According to r2SCAN+rVV10, Cs3Pd2Br7 (I4/mmm, #139) has a distance to the next valence band of its spin of 0.00 eV. According to r2SCAN+rVV10, Fr2IrCl6 (Fm-3m) has a distance to the next valence band of its spin of 0.00 eV.